Calculated properties

IrMnCaGe2(100) [I-4m2, No. 119], t_film = 6.0 Å
functional: rVV10
calculated energy band gap: 0.00 eV